Computed values

HISS predicts that Au4Ga3La (P4/mmm) has a V/N of 20.1 Å^3/atom.

MACE-MPA-0 (machine-learned potential) gives Nb5Se4 (I4/m) (+2% biaxial strain in the (110) plane) a V/N of 19.4 Å^3/atom.